First-principles data

compound; symmetry; system; functional; result
ZnGeSi₂N₄; #82; under uniaxial strain of -3% in the [001] direction; PBEsol; "strain energy 2.918 meV atom⁻¹; uniaxial normal stress (compression negative) -2.498 GPa"
BaSrTa₂O₆; #38; +2.4% strain along [100], no Poisson relaxation; PBE; uniaxial normal stress (compression negative) 7.282 GPa
ferroelectric LiTaO₃; #161; +1% (0001) biaxial strain, out-of-plane dimension fixed; PBE; electron effective mass 1.00 mₑ
VNbO4; Cmmm; -; PBE; net magnetic moment μ 0.32 μB per atom